Computed values

| Compound | Method | Remark | Result |
|---|---|---|---|
| film of hexagonal AlN(10-10) on polar orthorhombic ZrO2(100) | r2SCAN+rVV10 | - | work of separation 2.31 J/m²; shortest distance across 1.78 Å; interface dipole -0.469 eV |
| Cmcm CrB(111) on P63/mmc V2AlC(0001) | r2SCAN+rVV10 | - | work of separation 5.94 J/m²; shortest distance across 2.07 Å; contact potential 0.232 eV |
| film of body-centered cubic Nb(110) on orthorhombic LaScO3(001), lattice match 2 | r2SCAN+rVV10 | this method failed a lab check: work of separation | work of separation 2.15 J/m² |
| Pnnm RuSb2(010) on F-43m InP(110) | r2SCAN+rVV10 | - | work of separation 1.29 J/m²; shortest distance across 2.48 Å; interface dipole -0.0664 eV |
| film of cubic Ir(110) on orthorhombic PtGe2(010) | r2SCAN+rVV10 | - | work of separation 3.60 J/m²; shortest distance across 2.41 Å; contact potential 0.439 eV |
| film of tetragonal PaAs2(001) on cubic BaMoO3(100) | r2SCAN+rVV10 | - | work of separation 1.67 J/m²; shortest distance across 2.52 Å; contact potential 1.37 eV |
| film of tetragonal Si3Ge(112) [diamond structure (110)] on monoclinic Cu2SnS3(010) | r2SCAN+rVV10 | - | work of separation 2.24 J/m²; shortest distance across 2.23 Å; interface dipole -0.190 eV |
| film of tetragonal NbPd3(001) on cubic AuZn(100), lattice match 3 | r2SCAN+rVV10 | - | work of separation 3.50 J/m²; shortest distance across 2.56 Å; contact potential 0.353 eV |
| film of hexagonal BN(0001) on cubic ZrO2(111) | r2SCAN+rVV10 | - | work of separation 0.671 J/m²; shortest distance across 1.51 Å; interface dipole 0.213 eV |
| film of tetragonal Ti5Si4(001) on cubic BaS(100) | r2SCAN+rVV10 | this method failed a lab check: work of separation | work of separation 1.54 J/m² |
| P63/mmc MoTe2(0001) on P-3m1 CaZn2P2(0001) | r2SCAN+rVV10 | - | work of separation 0.382 J/m²; shortest distance across 3.23 Å; interface dipole -0.353 eV |
| Fm-3m Ca(100) on Fd-3m YIr2(111), fit 3 | r2SCAN+rVV10 | - | work of separation 2.70 J/m²; shortest distance across 2.71 Å; contact potential -0.698 eV |
| film of fcc Cu(111) on orthorhombic PdF4(110) | r2SCAN+rVV10 | this method failed a lab check: work of separation | work of separation 3.07 J/m² |
| film of face-centered cubic Al(110) on rhombohedral NiS(11-20) | r2SCAN+rVV10 | - | work of separation 2.24 J/m²; shortest distance across 2.22 Å; contact potential -1.40 eV |
| film of hexagonal BN(0001) on orthorhombic AlGaN2(010) [wurtzite (10-10)] | r2SCAN+rVV10 | - | work of separation 0.438 J/m²; shortest distance across 1.69 Å; interface dipole 0.0418 eV |
| film of orthorhombic Ag3Sn(001) on tetragonal NbO2(100) | r2SCAN+rVV10 | this method failed a lab check: work of separation | work of separation 0.709 J/m² |